r2SCAN run on PtAg15 (P-6m2) finished: reflectance (450 nm) = 70 %, reflectance (550 nm) = 77 %, reflectance (633 nm) = 82 %, reflectance (650 nm) = 83 %